Calculated properties

monoclinic hafnia (P21/c), point defect Vac(Hf), net magnetization 1 μB (q = -1), 0 μB (q = -2), metastable geometry for q = -1
functional: DD-r2SCAN
remark: one charge is never the lowest (negative U); such barriers missed their lab check, and real ones can be far lower
electron capture barrier E_b (classical, CCD, initial charge state q = -1): 1.44 eV
nonradiative electron capture barrier in the Marcus approximation, charge state -1 before capture: 0.95 eV